{"formula": "Br6 La1 Li2 Na1", "sg": "R3", "xc": "r2SCAN+rVV10", "calculated least direct gap [eV]": 4.29}
{"formula": "Cs3 Pm3 Pu1 S8", "sg": "R-3m", "xc": "DFT-HSE06", "remark": "4f levels left out", "calculated least direct gap [eV]": 2.13}
{"formula": "Ca1 Ge1 Te2", "sg": "P4/mmm", "xc": "DFT-HSE06", "calculated least direct gap [eV]": 1.04, "calculated band gap with spin-orbit coupling [eV]": 0.91, "calculated least direct gap with spin-orbit coupling [eV]": 0.91}
{"formula": "Br6 Cs2 Pa1", "sg": "Fm-3m", "xc": "DFT-HSE06", "calculated least direct gap [eV]": 3.30}
{"formula": "strontium polonide (SrPo)", "sg": "Fm-3m", "xc": "DFT-HSE06", "calculated least direct gap [eV]": 2.41, "calculated band gap with spin-orbit coupling [eV]": 1.37, "calculated least direct gap with spin-orbit coupling [eV]": 1.58}
{"formula": "C6H14O2S2", "sg": "P-1", "xc": "DFT-HSE06", "calculated least direct gap [eV]": 5.73, "calculated band gap with spin-orbit coupling [eV]": 5.63}
{"formula": "Al1 Ge1 Se1", "sg": "R-3m", "xc": "DFT-HSE06", "calculated least direct gap [eV]": 1.45, "calculated band gap with spin-orbit coupling [eV]": 1.28}
{"formula": "Na2MnSi2O6", "sg": "Pnnm", "xc": "DFT-HSE06", "calculated least direct gap [eV]": 3.66}
{"formula": "Rb2Ag2PaSe4", "sg": "C2/m", "xc": "DFT-HSE06", "calculated least direct gap [eV]": 2.00}
{"formula": "Y2Be2FeSi2O10", "sg": "P21/c", "xc": "r2SCAN+U", "calculated least direct gap [eV]": 3.64}
{"formula": "BaGaIO6", "sg": "P312", "xc": "DFT-r2SCAN", "calculated least direct gap [eV]": 3.37, "calculated band gap with spin-orbit coupling [eV]": 3.29}
{"formula": "type III KGdP4O12", "xc": "DFT-HSE06", "calculated least direct gap [eV]": 7.42}